Simulation summary

r²SCAN+D3(BJ) gives trigonal Ga3Se2S (space group P3m1) a m_e* of 0.21 m_0. r2SCAN meta-GGA gives tetragonal Sn2Hg3Se5 (space group I4/mmm) (constrained to the Pb3Sn2Se5 lattice) an average nearest-neighbor distance ⟨d_NN⟩ of 2.906 angstrom and an avg. NN distance at the Hg site (6 neighbors) of 3.046 angstrom. DFT (PBEsol) predicts that tetragonal GaK2H5 (space group P4/mmm) has a ΔE_f of -0.1 eV atom⁻¹. DFT (PBEsol) gives rhombohedral Sc4ZnAs4S (space group R3m) (-1.5% [11-20] uniaxial strain, lateral dimensions fixed) (remark: doubtful) a m_e* of 2.95 m_0. r2SCAN meta-GGA gives hexagonal EuCsTe2 (space group P63/mmc) (uniaxial [0001] strain of +1.2%) a net magnetization of 1.5 Bohr magnetons per atom. DFT-LDA predicts that Ba2TlNbO6 (space group R-3) (-0.8% uniaxial strain along [0001]) (remark: doubtful) has a harmonic average of the effective mass of holes over crystal directions of 0.703 m_0. r2SCAN meta-GGA predicts that trigonal Hg2Cd2SeTe3 (space group P3m1) has a crystallographic density D_x of 6.652 g/cc, an average nearest-neighbor distance ⟨d_NN⟩ of 2.776 angstrom, a cell length a of 4.578 angstrom, a lattice parameter c of 14.96 angstrom and an avg. NN distance at the Hg site (4 neighbors) of 2.806 angstrom. rev-vdW-DF2 predicts that monoclinic W3TaS5Se3 (space group Cm) (under biaxial strain of -1% in the (100) plane) has a D(E) averaged from about 0.4 eV below to about 0.4 eV above E_F of 0.301 states/eV per atom, an energy relative to the unstrained structure of 3.177 meV/atom and a direction-averaged in-plane stress σ_ip (positive for tension) of -2.602 GPa. GLLB-SC predicts that Sc2GeS4 (space group C2/m) has a theoretical E_gap of 1.3 eV. r2SCAN meta-GGA gives rhombohedral TiCsS2 (space group R3m) a crystallographic density D_x of 4.287 g/cc, an average nearest-neighbor distance ⟨d_NN⟩ of 2.737 angstrom, a cell length a of 3.708 angstrom, a lattice parameter c of 23.90 angstrom and an avg. NN distance at the Ti site (6 neighbors) of 2.532 angstrom. DFT-LDA predicts that tetragonal Ga2PdMn (space group P4/mmm) (remark: not the ground state) has a net magnetization of 0.5 Bohr magnetons per atom. r2SCAN meta-GGA predicts that monoclinic Sn3In5AuCo3 (space group Cm) has a D(E) averaged from about 0.4 eV below to about 0.4 eV above E_F of 0.617 states/eV per atom.